| Crystal | Space group | System | Functional | Remark | Result |
|---|---|---|---|---|---|
| ordered W0.5Mo0.5O3 | Pm, monoclinic | [010] axis strained by +2.4%, remaining dimensions unchanged | rVV10 | - | average nearest-neighbor distance ⟨d_NN⟩ 1.800 angstrom; shortest Mo–neighbor distance in the first coordination shell 1.685 angstrom; longest Mo bond length in the first coordination shell 2.129 angstrom |
| lanthanum ruthenium boride La3Ru8B6 | Fmmm, orthorhombic | sheared by +5.4% between the [100] and [001] axes | r2SCAN | - | average nearest-neighbor distance ⟨d_NN⟩ 2.294 angstrom; shortest La–neighbor distance in the first coordination shell 3.030 angstrom; longest La bond length in the first coordination shell 3.718 angstrom |
| HfGeSi4N8 | I-4 | -4.5% biaxial strain in the (001) plane, other dimensions held | PBE | - | average nearest-neighbor distance ⟨d_NN⟩ 1.732 angstrom; shortest Hf–neighbor distance in the first coordination shell 1.958 angstrom; longest Hf bond length in the first coordination shell 1.958 angstrom |
| calcium silver arsenide CaAgAs | P6_3/mmc, hexagonal | at the lattice parameters of SrAgAs | r2SCAN | - | average nearest-neighbor distance ⟨d_NN⟩ 2.865 angstrom; mean distance between the calcium site and the 12 closest atoms 3.354 angstrom |
| intermetallic TaRu2Al | P4/mmm, tetragonal | sheared by +1.5% between the [100] and [001] axes | r2SCAN | - | average nearest-neighbor distance ⟨d_NN⟩ 2.645 angstrom; shortest Ta–neighbor distance in the first coordination shell 2.669 angstrom; longest Ta bond length in the first coordination shell 2.694 angstrom |
| Ba2ZrSnO6 | P4/mmm | +2% uniaxial strain along [110], other dimensions held | PBEsol | - | average nearest-neighbor distance ⟨d_NN⟩ 2.252 angstrom; shortest Zr–neighbor distance in the first coordination shell 2.079 angstrom; longest Zr bond length in the first coordination shell 2.115 angstrom |
| In7PAs3Sb3 | Imm2, orthorhombic | under biaxial strain of -3% in the (001) plane, other dimensions fixed | PBE | - | average nearest-neighbor distance ⟨d_NN⟩ 2.665 angstrom; shortest As–neighbor distance in the first coordination shell 2.647 angstrom; longest As bond length in the first coordination shell 2.652 angstrom |
| TaNO | C2/m | +0.75% shear strain between [001] and [010] | PBE | - | average nearest-neighbor distance ⟨d_NN⟩ 1.957 angstrom; shortest N–neighbor distance in the first coordination shell 1.921 angstrom; longest N bond length in the first coordination shell 2.224 angstrom |
| SO6I2 | C2/c, monoclinic | sheared by +2.25% between the [010] and [100] axes | PBE+D3(BJ) | - | average nearest-neighbor distance ⟨d_NN⟩ 1.720 angstrom; shortest I–neighbor distance in the first coordination shell 1.995 angstrom; longest I bond length in the first coordination shell 2.018 angstrom |
| Au4N3Br2Cl | C2, monoclinic | uniaxially strained by +3% along [100] | r2SCAN | doubtful | average nearest-neighbor distance ⟨d_NN⟩ 2.160 angstrom; shortest N–neighbor distance in the first coordination shell 2.005 angstrom |
| intermetallic Mo3Co2Ni | Cmmm, orthorhombic | at the lattice parameters of Fe3Co2Ni | PBEsol | - | average nearest-neighbor distance ⟨d_NN⟩ 2.367 angstrom; mean distance between the molybdenum site and the 14 closest atoms 2.595 angstrom |
| intermetallic Be4CuAl | F-43m, cubic | under biaxial strain of -4.5% in the (110) plane, other dimensions fixed | PBE | - | average nearest-neighbor distance ⟨d_NN⟩ 2.195 angstrom; shortest Cu–neighbor distance in the first coordination shell 2.419 angstrom; longest Cu bond length in the first coordination shell 2.617 angstrom |
| copper cadmium phosphide Cu3Cd3P4 | P-43m, cubic | at the lattice parameters of Cu3Zn3P4 | PBEsol | - | average nearest-neighbor distance ⟨d_NN⟩ 2.343 angstrom; mean distance between the cadmium site and the 8 closest atoms 2.654 angstrom |
| CuCaOSe | Cmcm, orthorhombic | at the lattice parameters of CaCuOS | PBE | - | average nearest-neighbor distance ⟨d_NN⟩ 2.194 angstrom; mean distance between the selenium site and the 2 closest atoms 2.291 angstrom |
| scandium oxide Sc2O3 | R-3c, rhombohedral | [1-100] axis strained by -3%, remaining dimensions unchanged | PBEsol | - | average nearest-neighbor distance ⟨d_NN⟩ 2.027 angstrom; shortest Sc–neighbor distance in the first coordination shell 2.027 angstrom; longest Sc bond length in the first coordination shell 2.173 angstrom |
| PbGePAs | R3m, rhombohedral | at the lattice parameters of PbSnPAs | rev-vdW-DF2 | - | average nearest-neighbor distance ⟨d_NN⟩ 2.551 angstrom; mean distance between the germanium site and the 4 closest atoms 2.520 angstrom |
| WSSe | P-3m1, trigonal | sheared by +3% between the [1-100] and [11-20] axes | PBE+D3(BJ) | - | average nearest-neighbor distance ⟨d_NN⟩ 2.442 angstrom; shortest W–neighbor distance in the first coordination shell 2.402 angstrom; longest W bond length in the first coordination shell 2.542 angstrom |
| TiCrCN | Cm, monoclinic | sheared by +2.4% between the [001] and [010] axes | PBEsol | - | average nearest-neighbor distance ⟨d_NN⟩ 2.047 angstrom; shortest Ti–neighbor distance in the first coordination shell 2.078 angstrom; longest Ti bond length in the first coordination shell 2.119 angstrom |
| zirconium vanadium silicide ZrVSi2 | Pmmm, orthorhombic | at the lattice parameters of TiVSi2 | PBE | - | average nearest-neighbor distance ⟨d_NN⟩ 2.553 angstrom; mean distance between the zirconium site and the 12 closest atoms 2.709 angstrom |
| GeBiSb3Te7 | P3m1, trigonal | under biaxial strain of +3% in the (0001) plane, other dimensions fixed | rev-vdW-DF2 | - | average nearest-neighbor distance ⟨d_NN⟩ 3.086 angstrom; shortest Te–neighbor distance in the first coordination shell 3.061 angstrom; longest Te bond length in the first coordination shell 3.309 angstrom |
| Ba8As4OH2 | I4/mmm | on the lattice of Ba8Sb4OH2 | PBEsol | - | average nearest-neighbor distance ⟨d_NN⟩ 2.913 angstrom; average distance from the As site to the atoms in its nearest-neighbour shell 3.699 angstrom |
| AlScGaInO6 | Cm, monoclinic | under biaxial strain of +2.4% in the (001) plane, other dimensions fixed | PBEsol | - | average nearest-neighbor distance ⟨d_NN⟩ 1.885 angstrom; shortest O–neighbor distance in the first coordination shell 1.793 angstrom; longest O bond length in the first coordination shell 2.105 angstrom |
| Si5C3 | Cm, monoclinic | sheared by +0.75% between the [001] and [010] axes | r2SCAN | - | average nearest-neighbor distance ⟨d_NN⟩ 1.946 angstrom; shortest Si–neighbor distance in the first coordination shell 1.871 angstrom; longest Si bond length in the first coordination shell 2.251 angstrom |
| iron cobalt nickel boride Fe2CoNiB4 | Pm, monoclinic | sheared by +3.6% between the [100] and [010] axes | PBEsol | - | average nearest-neighbor distance ⟨d_NN⟩ 1.934 angstrom; shortest Co–neighbor distance in the first coordination shell 2.063 angstrom; longest Co bond length in the first coordination shell 2.128 angstrom |